BLYP predicts that HfNi4Si4Ti2Zr (space group Cm) (remark: doubtful: it includes the strain energy of another functional's geometry) has a formation energy referenced to the Amm2 phases of HfTiNi2Si2 and ZrTiNi2Si2 of -0.040 meV atom⁻¹.